Simulation summary

With mBEEF, we obtain for Y3VCo8 (R3m) a magnetic moment of 0.91 μB/atom. Calculations on tetragonal Co2MoCrTi4 (P4/mmm) with r²SCAN yield a magnetic moment of 0.39 μB/atom. Calculations on Fe3Ir8 (C2/m) (+1.12% shear strain between [001] and [010]) with r²SCAN yield a magnetic moment of 0.89 μB/atom. Calculations on LaFeSe3 (Pnma) (spins ferromagnetic) with r²SCAN yield a magnetic moment of 0.77 μB/atom.